| formula | space group | system | functional | volume [Å³ per atom] |
|---|---|---|---|---|
| Mn2PtNi5 | Cmmm | +1% axial strain in the [100] direction | PET-OMat-S (machine-learned potential) | 12 |